Calculated properties

a-InGaZnO4 at a low density of 5.53 g/cm³, Ga atom (with a share of the trapped electrons; neighbours O at 1.92, 1.92 and 1.96 Å; nearest metal Zn at 2.51 Å; 1.74 Å from the defect) at an O vacancy (charge 0; the missing O was bonded to 1 In, 2 Ga and 1 Zn; nearest metals Zn at 1.5 Å, Ga at 1.7 Å, Ga at 2.3 Å, In at 2.4 Å and Ga at 3.7 Å); HSE06 on r2SCAN geometries (remark: such values missed their lab check; a learned potential made the glass); quadrupole coupling C_Q of ⁷¹Ga 16.7 MHz; field-gradient asymmetry η 0.29
a-In–Ga–Zn–O with cation ratio In:Ga:Zn = 3:1:1, In atom (bonded to 4 O and 1 H; to 5 O without the defect; 1.91 Å from the defect) at an O vacancy holding one H (charge +1; as H on metal; the missing O was bonded to 1 In and 3 Zn; nearest metals In at 2.0 Å, Zn at 2.1 Å, Zn at 2.2 Å, Zn at 2.7 Å and Zn at 3.2 Å); DFT (r2SCAN) (remark: not checked against measurements; a learned potential made the glass; without the cell's charged background, about 0.2 eV higher per unit of positive charge; with the core hole its sign may differ); initial-state In 1s binding-energy shift (relative to its element's mean in the defect-free film) 0.86 eV; initial-state In 1s binding-energy shift (relative to the same atom without the defect) 0.42 eV